YMoN$_3$ [Cmcm] by r2SCAN meta-GGA => E$_{form}$ -1.1 eV per atom
Al$_2$PSb [Cm] by r2SCAN meta-GGA => cell parameter a 13.64 Å, cell parameter along the b axis 4.115 Å, c 11.63 Å, lattice angle β of the conventional cell 115.2 degrees
YLuGe$_2$O$_7$ [C2] by PBE0 => calculated largest E$_g$ near the Fermi energy 6.550 eV, calculated highest occupied to lowest unoccupied eigenvalue gap 6.550 eV
YPt$_2$Sn [P6$_3$/mmc], (10-10) slab, film 3.9 angstroms in thickness by SOGGA => calculated E$_{gap}$ 0.0 eV